DFT results

Mn3Nb2Ti in P4/mmm (-1% axial strain in the [100] direction) was studied in r2SCAN+rVV10, where its net spin moment equals 0.1 μB per atom.

Cd2Hg2ZnSe5 in R3m (+2.4% biaxial strain in the (10-10) plane, other dimensions held) was studied in DFT-PBEsol, where its calculated band gap equals 0.0 eV.

Experimentally, Al0.2Ga0.8N (alloy, P63mc) has an optical gap of 3.88 eV (film, 298 K, n-type, on sapphire, transmission cut-off near 320 nm, optical transmission). AlGa4N5 in I-4 was studied in DFT-PBEsol, where its calculated E_g^dir equals 2.159 eV.

MgN2Nb in R-3m was studied in TM, where its electronic density of states near the Fermi level (within about 0.4 eV) equals 0.343 states/eV per atom.

Within rMS-RPBEl, Ag2Ca3Ge in P4/mmm is found to have a volume of 26 Å³/atom.

Cs3K3Br2ClI3 in Cm was studied in DFT-PBEsol, where its bulk modulus K equals 12 GPa.

Within MACE-MPA-0 (machine-learned potential), HgMn2SeTe2 in Cm (remark: not the ground state) is found to have a volume of 32 Å³/atom.

CaMg3Se4 in Cm (pressure: 3 GPa) was studied in TM, where its volume equals 25 Å³/atom.